DFT results

At the DFT-PBE level, Nd3NiB3C3 (space group P63/m) shows a unit-cell edge length a of 8.995 Å and a c-axis length of 5.313 Å.